PbSn3Ba2O6 (P1) by HSE06 → calculated electronic band gap 1.84 eV